First-principles data

Crystal; Symmetry; System; Method; Result
GaInZnSe3Te; #1; neutral interstitial Zn (Zn(i)), 35-atom cell, from the pure elements; r²SCAN; formation energy 1.87 eV
TaYN2O; #26; neutral Y vacancy defect (Vac(Y)), 40-atom cell, from the pure elements; r²SCAN; formation energy 10.03 eV
NbLaO4; #36; (110) face, 7.6 Å film; PBEsol; surface energy 0.87 J/m²
NbTiSb; #129; (100) face, 8.8 Å film; r²SCAN; surface energy 1.80 J/m²